Computed values

HSE06 hybrid DFT gives WAlO4 (C2/m) (+2.4% biaxial strain in the (001) plane) a calculated E_gap of 2.3 eV.

TASK gives NbSeBr2 (C2) a calculated E_gap of 1.4 eV.

vdW-DF-C09 gives Mg2Ga2Sn3 (P-1) (on the lattice of In2Ga2Sn3) a calculated E_gap of 0.0 eV.

HSE06 hybrid DFT gives Ba2MgS2Br2 (I4/mmm) (+2.4% biaxial strain in the (001) plane) a calculated E_gap of 3.6 eV.